{"formula": "tetragonal BRh3Sc", "sg": "P4/m", "xc": "DFT-r2SCAN", "heat of formation [eV atom⁻¹]": -0.73}